Calculated properties

- Ag₂Au₂Mg₃ [#166], (0001) facet, t_film = 6.7 Å: LDA density of states N(E) averaged over approximately E_F ± 0.2 eV 0.321 states/eV per atom
- Li2LaBiSe4 [P2/m], neutral La vacancy, 32-atom cell, from the pure elements: MS-PBEl (remark: doubtful: it includes the strain energy of another functional's geometry) defect formation enthalpy ΔH_f 7.9 eV
- tetragonal GeS2 [I-42d], neutral H interstitial, 30-atom cell: GW (G₀W₀@r2SCAN) theoretical widest gap in the density of states around E_F 2.040 eV [measured: undoped GeS2 (phase not stated): band gap 3.4 eV]
- HgTe₃Zn₂ [#156], (11-20) facet, t_film = 8.8 Å: LDA (remark: doubtful: it includes the strain energy of another functional's geometry) E_surf 0.4 J/m2
- Po₃Rb₂ [#9], neutral polonium-site vacancy (site 1 of 3), 30-atom simulation cell: HSE (remark: doubtful) theoretical widest gap in the density of states around E_F 0.220 eV
- Ba₂N₃V [#64], germanium substituting for nitrogen (site 2 of 3), substituted fraction x = 1/12: MACE-MPA-0 (machine-learned potential) ΔE_sub 2.8 eV
- As₂Hf₄PSb [#187], gallium substituting for antimony, substituted fraction x = 1/4: PET-OMAD-S (machine-learned potential) ΔE_sub 0.6 eV
- B₂Ba₂CaSSe₅ [#1]: PET-OMAD-S (machine-learned potential) enthalpy of formation -1.2 eV per atom